Simulation summary

optB88-vdW run on trigonal KNaCu2TeSe [P3m1], (1+1) SL finished: V/N = 24.0 Å^3/atom
optB88-vdW run on tetragonal ordered Si0.5Ge0.5S2 [I-4], (1+1) SL (remark: doubtful: it relaxed to a cell whose proportions differ from the given one's by over 8%) finished: V/N = 22.9 Å^3/atom
PBEsol run on cubic LiIr2Si [Fm-3m] finished: V/N = 11.9 Å^3/atom
PET-OMat-S (machine-learned potential) run on CoPdB2 [P21/c], 2 + 2 superlattice finished: V/N = 9.2 Å^3/atom